Simulation summary

According to DFT (r2SCAN), Si_Al substitution at the Σ3 (112)[1-10] STGB in CsCl-type NiAl (1.24 solute atoms per nm²) has a nearest-neighbor Si-Ni distance (shortest) of 2.33 angstrom, a nearest-neighbor Si-Al distance (shortest) of 2.60 angstrom and a segregation-induced normal expansion of the grain boundary, relative to the undecorated boundary of -0.02 angstrom.